Simulation summary

O_C in 3C-SiC (No. 216) (charge +1, 1 unpaired electron, no free-carrier scattering, 1e20 defects/cm³) was studied in r²SCAN + T-matrix and Boltzmann transport (remark: this method missed its lab check on dopants that give free carriers; the defect's scattering is probably a little low; leaves out scattering by the defect's spin or reorientation), where its avg. phonon-defect scattering rate (ΔIFC only, f = 2 THz) equals 0.79 ns⁻¹, its avg. phonon-defect scattering rate (ΔIFC only, f = 3 THz) equals 7.3 ns⁻¹, its avg. phonon-defect scattering rate (ΔIFC only, f = 4 THz) equals 99 ns⁻¹, its avg. phonon-defect scattering rate (ΔIFC only, f = 6 THz) equals 89 ns⁻¹, its avg. phonon-defect scattering rate (ΔIFC only, f = 8 THz) equals 39 ns⁻¹ and its avg. phonon-defect scattering rate (ΔIFC only, f = 12 THz) equals 76 ns⁻¹.
Within r²SCAN + T-matrix and Boltzmann transport, S_As in zinc blende BAs (charge +1, no free-carrier scattering, 1e20 defects/cm³) (remark: this method missed its lab check on dopants that give free carriers) is found to have an avg. phonon-defect scattering rate (ΔIFC only, f = 1.5 THz) of 0.012 ns⁻¹, an avg. phonon-defect scattering rate (ΔIFC only, f = 2 THz) of 0.034 ns⁻¹, an avg. phonon-defect scattering rate (ΔIFC only, f = 3 THz) of 0.15 ns⁻¹, an avg. phonon-defect scattering rate (ΔIFC only, f = 4 THz) of 0.58 ns⁻¹, an avg. phonon-defect scattering rate (ΔIFC only, f = 6 THz) of 4.6 ns⁻¹ and an avg. phonon-defect scattering rate (ΔIFC only, f = 8 THz) of 32 ns⁻¹.
Within r²SCAN + T-matrix and Boltzmann transport, Be_Al in zinc blende AlAs (No. 216) (charge -1, no free-carrier scattering, 1e20 defects/cm³) (remark: this method missed its lab check on dopants that give free carriers; the defect's scattering is probably a little low) is found to have an avg. phonon-defect scattering rate (ΔIFC only, f = 0.5 THz) of 0.00037 ns⁻¹, an avg. phonon-defect scattering rate (ΔIFC only, f = 1 THz) of 0.0099 ns⁻¹, an avg. phonon-defect scattering rate (ΔIFC only, f = 1.5 THz) of 0.083 ns⁻¹, an avg. phonon-defect scattering rate (ΔIFC only, f = 2 THz) of 0.38 ns⁻¹, an avg. phonon-defect scattering rate (ΔIFC only, f = 3 THz) of 5.7 ns⁻¹ and an avg. phonon-defect scattering rate (ΔIFC only, f = 4 THz) of 3.5 ns⁻¹.
O_i in zinc blende GeSi (ordered model, neutral, 1e20 defects/cm³) was studied in HSE06 (partly with r²SCAN force constants) + T-matrix and Boltzmann transport (remark: the same calculation in r2SCAN missed its lab check; from a small supercell, whose images affect the defect strongly; the real, disordered material conducts heat much less well; rough, as an atom is too loosely held to be harmonic), where its avg. phonon-defect scattering rate (ΔIFC only, f = 0.5 THz) equals 0.0025 ns⁻¹, its avg. phonon-defect scattering rate (ΔIFC only, f = 1 THz) equals 0.17 ns⁻¹, its avg. phonon-defect scattering rate (ΔIFC only, f = 1.5 THz) equals 45 ns⁻¹, its avg. phonon-defect scattering rate (ΔIFC only, f = 2 THz) equals 7.1 ns⁻¹, its avg. phonon-defect scattering rate (ΔIFC only, f = 3 THz) equals 49 ns⁻¹ and its avg. phonon-defect scattering rate (ΔIFC only, f = 4 THz) equals 29 ns⁻¹.